Calculated properties

Ir5Rh4 (100) (I4/mmm) (d_slab = 8.1 Å) was studied in PBEsol (remark: doubtful), where its D(E) averaged from about 0.2 eV below to about 0.2 eV above E_F equals 1.347 states/eV per atom. The (010) surface of Ca2N2I (C2/c) (6.1 Å film) was studied in PBEsol, where its D(E) averaged from about 0.2 eV below to about 0.2 eV above E_F equals 0.383 states/eV per atom. Within PBEsol, Ag2Au2Mg3 (0001) (R-3m) (d_slab = 20.1 Å) (remark: doubtful) is found to have a D(E) averaged from about 0.2 eV below to about 0.2 eV above E_F of 0.262 states/eV per atom. HfN5Nb4 (100) (I4/m) (d_slab = 3.5 Å) was studied in EV93, where its D(E) averaged from about 0.2 eV below to about 0.2 eV above E_F equals 0.346 states/eV per atom. Within HSE06, AgBiSn2 (P21/m) is found to have a D(E) averaged from about 0.2 eV below to about 0.2 eV above E_F of 0.393 states/eV per atom. Within r2SCAN+SOC, CSbTi2 (10-10) (P63/mmc) (d_slab = 5.6 Å) is found to have a D(E) averaged from about 0.2 eV below to about 0.2 eV above E_F of 0.767 states/eV per atom. CoRhTi4 (P4/mmm) was studied in r2SCAN+rVV10, where its D(E) averaged from about 0.2 eV below to about 0.2 eV above E_F equals 0.628 states/eV per atom, its spin polarization near the Fermi level equals 9.55 % and its max. atomic spin moment m_s equals 1.222 μB. Within HSE06, Co2GaGe2 (0001) (P-3m1) (d_slab = 9.4 Å) is found to have a D(E) averaged from about 0.2 eV below to about 0.2 eV above E_F of 0.251 states/eV per atom. Within r²SCAN, Ir5Nb4V (110) (P4/mmm) (d_slab = 4.0 Å) (remark: doubtful) is found to have a D(E) averaged from about 0.2 eV below to about 0.2 eV above E_F of 1.091 states/eV per atom. PdTiZr (100) (P4/nmm) (d_slab = 7.9 Å) was studied in r²SCAN (remark: doubtful: the average over energy may be far from the value at the Fermi level itself, and can even change the other way), where its D(E) averaged from about 0.2 eV below to about 0.2 eV above E_F equals 0.927 states/eV per atom. AgAl4Cu (11-20) (P3m1) (d_slab = 5.7 Å) was studied in PBEsol (remark: doubtful: the cells may differ in a second way, such as a distortion that only some of them made, so their differences needn't come from the stated change), where its D(E) averaged from about 0.2 eV below to about 0.2 eV above E_F equals 0.332 states/eV per atom. The (010) surface of Pd6ZnIn5 (C2/m) (6.8 Å film) was studied in PBEsol (remark: doubtful: the k-mesh, or the interpolation on it, may be too coarse), where its D(E) averaged from about 0.2 eV below to about 0.2 eV above E_F equals 0.390 states/eV per atom. The (010) surface of Co6Ga5Ge (Cmmm) (6.0 Å film) was studied in HSE03, where its D(E) averaged from about 0.2 eV below to about 0.2 eV above E_F equals 0.290 states/eV per atom, its spin polarization near the Fermi level equals -40.90 % and its max. atomic spin moment m_s equals 1.734 μB. Au2Ge4Y3 (010) (C2/m) (d_slab = 4.4 Å) was studied in PBEsol, where its D(E) averaged from about 0.2 eV below to about 0.2 eV above E_F equals 0.474 states/eV per atom. Within HISS, the (010) surface of La2CuSn6 (Amm2) (4.5 Å film) (remark: doubtful) is found to have a D(E) averaged from about 0.2 eV below to about 0.2 eV above E_F of 0.482 states/eV per atom. A (110) surface slab of Au2NiZn (thickness ≈ 8 Å) was studied in WC, where its D(E) averaged from about 0.2 eV below to about 0.2 eV above E_F equals 0.485 states/eV per atom. Ag4Se5Sn2 (10-11) (R-3m) (d_slab = 3.6 Å) was studied in PBEsol, where its D(E) averaged from about 0.2 eV below to about 0.2 eV above E_F equals 0.604 states/eV per atom. The (100) surface of MgPdAu6 (I4/mmm) (10.0 Å film) was studied in HSE06 (remark: doubtful), where its D(E) averaged from about 0.2 eV below to about 0.2 eV above E_F equals 0.270 states/eV per atom. Within r²SCAN, a (010) surface slab of AlCe2Ru2 (thickness ≈ 10 Å, La substituted for the outermost Ce) is found to have a D(E) averaged from about 0.2 eV below to about 0.2 eV above E_F of 0.869 states/eV per atom. The (001) surface of RhCo (P2/m) (12.6 Å film) was studied in PBEsol, where its D(E) averaged from about 0.2 eV below to about 0.2 eV above E_F equals 1.553 states/eV per atom, its spin polarization near the Fermi level equals -21.09 % and its max. atomic spin moment m_s equals 1.809 μB. The (100) surface of BaCa2Au2 (I4/mmm) (9.6 Å film) was studied in r2SCAN+SOC (remark: doubtful), where its D(E) averaged from about 0.2 eV below to about 0.2 eV above E_F equals 0.693 states/eV per atom. Within PBEsol, the (11-20) surface of Ag5Cu3 (R3m) (7.0 Å film) is found to have a D(E) averaged from about 0.2 eV below to about 0.2 eV above E_F of 0.262 states/eV per atom. LiTl (110) (Pm-3m) (d_slab = 7.2 Å) was studied in HISS, where its D(E) averaged from about 0.2 eV below to about 0.2 eV above E_F equals 0.384 states/eV per atom. Within r2SCAN+D3(BJ)-ATM, Al2GeSnSr3 (100) (Imm2) (d_slab = 4.3 Å) is found to have a D(E) averaged from about 0.2 eV below to about 0.2 eV above E_F of 0.875 states/eV per atom.